Computed values

| crystal | space group | method | result |
|---|---|---|---|
| HfCoGe2 | P4/nmm | DFT-r2SCAN | V/N 15.8 A^3/atom |
| Li2NiCr(PO4)2 | P21/m | r²SCAN+U | avg. Bader vol. (Li) 3.1 Å^3; avg. Bader vol. (Ni) 9.4 Å^3; avg. Bader vol. (Cr) 10.4 Å^3; avg. Bader vol. (P) 2.8 Å^3; avg. Bader vol. (O) 13.9 Å^3 |
| NaPtAtO$_{6}$ | P312, trigonal | DFT-r2SCAN | energy offset between the first and second valence bands 0.03 eV |
| Y$_{2}$MgP (yttrium magnesium phosphide) | R-3m, rhombohedral | r²SCAN+rVV10 | λ at the reflectance dip 710 nm; minimum reflectance of the dip 25 % |
| C$_{4}$H$_{16}$B$_{2}$N$_{2}$ | P-1, triclinic | r²SCAN+rVV10 | average electron effective mass 1.50 m_0 |
| intermetallic Ta$_{15}$W | Pm-3m, cubic | DFT-r2SCAN | interband ε$_{2}$ at 0.5 eV 21; interband ε$_{2}$ at 0.75 eV 8.5; interband ε$_{2}$ at 1 eV 6.3; interband ε$_{2}$ at 1.25 eV 7.0; interband ε$_{2}$ at 1.5 eV 7.0; interband ε$_{2}$ at 2 eV 6.9 |
| K6IrF12 | R-3 | DFT-r2SCAN | saturation magnetization 0.088 T; Fermi-level spin polarization -100 % |
| InGaS3 | Cmc21 | r²SCAN+rVV10 | average electron effective mass 0.26 m_0 |
| C$_{14}$H$_{12}$CdN$_{6}$O$_{2}$S$_{2}$ | P2$_{1}$/c, monoclinic | r²SCAN+rVV10 | hole DOS mass m$_{dh}$ 12 m_0; effective density of states in the valence band at room temperature 1e+21 per cm³; energy offset between the first and second valence bands 0.00 eV |
| La$_{3}$InO$_{6}$ (lanthanum indium oxide) | Cmc2$_{1}$, orthorhombic | DFT-r2SCAN | average QTAIM charge of La 2.14 e; average QTAIM charge of In 1.75 e; average QTAIM charge of O -1.36 e |
| intermetallic Y$_{2}$CoRuGa | Imm2, orthorhombic | DFT-r2SCAN | Ru-site V$_{zz}$ 8.28 ×10²¹ V/m²; quadrupole asymmetry parameter for ruthenium 0.67; Ru quadrupolar coupling magnitude 92.1 MHz; highest-frequency Ru NQR line 25.7 MHz; Ga-site V$_{zz}$ 9.20 ×10²¹ V/m²; quadrupole asymmetry parameter for gallium 0.59 |
| intermetallic Sc$_{2}$HfZn$_{6}$ | P6/mmm, hexagonal | DFT-r2SCAN | avg. Bader vol. (Sc) 11.8 Å^3; avg. Bader vol. (Hf) 16.0 Å^3; avg. Bader vol. (Zn) 18.7 Å^3 |
| CsK$_{2}$Mo$_{3}$F$_{12}$ (cesium potassium molybdenum fluoride) | R-3m, rhombohedral | r²SCAN+U | K quadrupolar coupling magnitude 2.05 MHz; highest-frequency K NQR line 1.03 MHz; Mo-site V$_{zz}$ -11.7 ×10²¹ V/m²; quadrupole asymmetry parameter for molybdenum 0.09; Mo quadrupolar coupling magnitude 6.24 MHz; highest-frequency Mo NQR line 1.87 MHz |
| intermetallic Nb$_{6}$PdAu | Cmmm, orthorhombic | DFT-r2SCAN | absorption cross section per particle volume (C$_{abs}$/V) for a small sphere immersed in water, 400 to 700 nm 13 μm²/μm³; absorption cross section per particle volume (C$_{abs}$/V) for a small sphere immersed in water, 700 to 1350 nm 2.4 μm²/μm³ |
| calcium indium sulfide (CaIn$_{2}$S$_{4}$) | Cccm, orthorhombic | DFT-r2SCAN | average electron effective mass 0.51 m_0 |
| Na$_{8}$OBr$_{3}$Cl$_{3}$ | R-3m, rhombohedral | r²SCAN+rVV10 shifted to the HSE06 gap | static index of refraction (electronic only) 1.57; optical permittivity ε$_{opt}$ 2.47; RI at 589 nm 1.59; birefringence in the long-wavelength limit 0.004; optical anisotropy Δn (589 nm) 0.005; V$_{d}$ 37 |